Computed values

compound, symmetry, functional, cell volume per atom [A^3/atom]
RhInCu2, Pmm2, WC, 14.3
Ga2Al4Sb5P, "P3m1, No. 156", MS1, 27.9